| formula | space group | functional | remark | result | experimental value |
|---|---|---|---|---|---|
| Zr₃N | P6₃22, no. 182 | r2SCAN | doubtful: the average over energy may be far from the value at the Fermi level itself, and can even change the other way | electronic DOS in a window of about ±0.2 eV centered on the Fermi energy 0.527 states/eV per atom | - |
| hexagonal lanthanum oxide | - | HISS | - | computed lowest direct bandgap 6.060 eV | La2O3 (C-form, Ia-3): optical gap 5.6 eV (film, onset of strong absorption, UV absorption edge) |